Calculated properties

gas-phase reaction SnH3F → SnH3 + F | a collision-limit estimate on ωB97M(2)//PBE0-D3(BJ) (remark: not checked against measurements) | log10(k∞,max/s⁻¹) at 200 °C -37.2 | log10(k∞,max/s⁻¹) at 300 °C -27.7 | log10(k∞,max/s⁻¹) at 400 °C -21.1
gas-phase reaction [Zn(vinyl)Cl]2 → 2 Zn(vinyl)Cl | a collision-limit estimate on ωB97M(2)//PBE0-D3(BJ) (remark: not checked against measurements) | log10(k∞,max/s⁻¹) at 200 °C 10.2 | log10(k∞,max/s⁻¹) at 300 °C 11.6 | log10(k∞,max/s⁻¹) at 400 °C 12.7
the gas-phase reaction [AlMe2I]2 → 2 AlMe2I | a collision-limit estimate on ωB97M-V//PBE0-D3(BJ) (remark: not checked against measurements) | log10(k∞,max/s⁻¹) at 200 °C 6.9 | log10(k∞,max/s⁻¹) at 300 °C 9.0 | log10(k∞,max/s⁻¹) at 400 °C 10.5
the gas-phase reaction Fe(dmamp)3 → Fe(dmamp)2 + dmamp, dmamp: 1-dimethylamino-2-methyl-2-propoxo | a collision-limit estimate on PBE0-D3(BJ) (remark: not checked against measurements; a ground state's spin is unsure) | log10(k∞,max/s⁻¹) at 200 °C -5.2 | log10(k∞,max/s⁻¹) at 300 °C -0.4 | log10(k∞,max/s⁻¹) at 400 °C 2.9
gas-phase reaction Li(nacnac) → Li + nacnac, nacnac: N,N'-dimethyl-2,4-pentanediiminato | a collision-limit estimate on ωB97M-V//PBE0-D3(BJ) (remark: not checked against measurements) | log10(k∞,max/s⁻¹) at 200 °C -26.0 | log10(k∞,max/s⁻¹) at 300 °C -18.4 | log10(k∞,max/s⁻¹) at 400 °C -13.0
the gas-phase reaction TaCl5(OH2) → TaCl5 + H2O | a collision-limit estimate on r2SCAN-D4//PBE0-D3(BJ) (remark: not checked against measurements) | log10(k∞,max/s⁻¹) at 200 °C 9.0 | log10(k∞,max/s⁻¹) at 300 °C 10.2 | log10(k∞,max/s⁻¹) at 400 °C 11.1
the gas-phase reaction WF6(NH2Me) → WF6 + MeNH2 | a collision-limit estimate on ωB97M-V//PBE0-D3(BJ) (remark: not checked against measurements) | log10(k∞,max/s⁻¹) at 200 °C 11.1 | log10(k∞,max/s⁻¹) at 300 °C 12.3
gas-phase reaction AlCl(NMe2)2 → AlCl(NMe2) + NMe2 | a collision-limit estimate on PBE0-D3(BJ) (remark: not checked against measurements) | log10(k∞,max/s⁻¹) at 200 °C -19.5 | log10(k∞,max/s⁻¹) at 300 °C -12.7 | log10(k∞,max/s⁻¹) at 400 °C -7.9
gas-phase reaction Hf(nBu)Cl3 → HfCl3 + nBu | a collision-limit estimate on ωB97M-V//PBE0-D3(BJ) (remark: not checked against measurements) | log10(k∞,max/s⁻¹) at 200 °C -14.4 | log10(k∞,max/s⁻¹) at 300 °C -8.5 | log10(k∞,max/s⁻¹) at 400 °C -4.3
gas-phase reaction AlMe2Cl(NH3) → AlMe2Cl + NH3 | a collision-limit estimate on ωB97M(2)//PBE0-D3(BJ) (remark: not checked against measurements) | log10(k∞,max/s⁻¹) at 200 °C 5.0 | log10(k∞,max/s⁻¹) at 300 °C 7.1 | log10(k∞,max/s⁻¹) at 400 °C 8.6
gas-phase reaction [Al(NEtMe)3]2 → 2 Al(NEtMe)3 | a collision-limit estimate on ωB97M(2)//PBE0-D3(BJ) (remark: not checked against measurements) | log10(k∞,max/s⁻¹) at 200 °C 0.1 | log10(k∞,max/s⁻¹) at 300 °C 3.9 | log10(k∞,max/s⁻¹) at 400 °C 6.6
gas-phase reaction Cu(hfac)2(SMe2) → Cu(hfac)2 + Me2S, hfac: hexafluoroacetylacetonato | a collision-limit estimate on r2SCAN-D4//PBE0-D3(BJ) (remark: not checked against measurements) | log10(k∞,max/s⁻¹) at 200 °C 11.7 | log10(k∞,max/s⁻¹) at 300 °C 12.8
gas-phase reaction SiCl2(OMe2) → SiCl2 + Me2O | a collision-limit estimate on ωB97M-V//PBE0-D3(BJ) (remark: not checked against measurements) | log10(k∞,max/s⁻¹) at 200 °C 10.6 | log10(k∞,max/s⁻¹) at 300 °C 11.8 | log10(k∞,max/s⁻¹) at 400 °C 12.6
gas-phase reaction SnCl4(NH3) → SnCl4 + NH3 | a collision-limit estimate on ωB97M-V//PBE0-D3(BJ) (remark: not checked against measurements) | log10(k∞,max/s⁻¹) at 200 °C 10.2 | log10(k∞,max/s⁻¹) at 300 °C 11.3 | log10(k∞,max/s⁻¹) at 400 °C 12.1
the gas-phase reaction SiCl2(OiPr)2 → SiCl2(OiPr) + OiPr | a collision-limit estimate on r2SCAN-D4//PBE0-D3(BJ) (remark: not checked against measurements) | log10(k∞,max/s⁻¹) at 200 °C -31.2 | log10(k∞,max/s⁻¹) at 300 °C -22.1 | log10(k∞,max/s⁻¹) at 400 °C -15.6
the gas-phase reaction Se(nPr)2 → Se(nPr) + nPr | a collision-limit estimate on r2SCAN-D4//PBE0-D3(BJ) (remark: not checked against measurements) | log10(k∞,max/s⁻¹) at 200 °C -6.7 | log10(k∞,max/s⁻¹) at 300 °C -1.9 | log10(k∞,max/s⁻¹) at 400 °C 1.5